Simulation summary

We ran PBEsol on the (110) surface plane of coloradoite (mercury telluride) (6.9 Å slab) and found that its valence band maximum below the vacuum level is 4.89 eV. When HgTe (F-43m) is measured, the ionisation energy is 5.5 eV (photoelectric threshold).
When the (010) surface plane of Mg2CdHg2S2Te3 (space group Cm) (4.4 Å slab) is calculated with LDA, the valence band maximum below the vacuum level is 5.87 eV.
When the (100) surface plane of lanthanum copper oxysulfide (space group P4/nmm) (7.9 Å slab) is calculated with r2SCAN, the valence band maximum below the vacuum level is 3.96 eV.
We ran PBEsol on a tin-on-antimony substitution (site 2 of 2) in a sheet of BiSb3O4Br4 (1/6 substitution) (remark: doubtful) and found that its valence band maximum below the vacuum level is 5.88 eV.